DFT results

Compound; Space group; Case; Theory; Result
monoclinic tantalum vanadium carbide (TaV5C3); C2/m; -; DFT-r2SCAN; "reflectance at a wavelength of 450 nm 51 %; reflectance at a wavelength of 550 nm 53 %; reflectance at a wavelength of 633 nm 52 %; reflectance at a wavelength of 650 nm 52 %"
tetragonal lanthanum palladium gold germanide (La2Pd3AuGe4); P-4m2; -; DFT-r2SCAN; electronic density of states N(EF) with SO coupling 0.42 per eV per atom
monoclinic intermetallic AgAu3In; P2_1/m; -; DFT-r2SCAN; formation energy from the elements -0.11 eV per atom
triclinic sodium magnesium ruthenium oxide (Na3MgRu2O6); P-1; -; r2SCAN shifted to the HSE06 gap; "n(589 nm) at 31° from the b axis 1.99; refractive index (589 nm, 26° from c) 2.00; n(589 nm) at 61° from the b axis 2.43"
orthorhombic lanthanum niobium nitride (La3NbN4); Pmn2_1; -; DFT-r2SCAN; "5d orbital population per La atom (occupied states) 1.6; barycentre of the filled part of the La 5d band referenced to the Fermi energy -3.31 eV; 4f orbital population per La atom (occupied states) 0.2; barycentre of the filled part of the La 4f band referenced to the Fermi energy -2.76 eV; 4d orbital population per Nb atom (occupied states) 3.0; barycentre of the filled part of the Nb 4d band referenced to the Fermi energy -4.74 eV"
monoclinic lithium actinium palladium oxide (LiAc2PdO6); P2_1/c; -; DFT-r2SCAN; "plasma frequency 1.07 eV; square root of the mean-square Fermi velocity 0.90 ×10⁵ m/s; ρλ 42.2 ×10⁻¹⁶ Ω m²; plasma frequency along the direction where it is lowest 0.94 eV; ωp,max 1.14 eV; ρλ along the most favorable axis 37.3 ×10⁻¹⁶ Ω m²"
trigonal thallium mercury iridium chloride (TlHgIrCl6); P312; 193Ir Mössbauer spectrum; r2SCAN+rVV10; isomer shift at Ir nuclei with respect to a metallic Ir absorber -1.83 mm/s
rhombohedral intermetallic SrCu2Sn; R-3m; -; DFT-r2SCAN; "CIELAB lightness L* 80; CIE a* 0.00; b* 18; CIELAB chroma C* 18"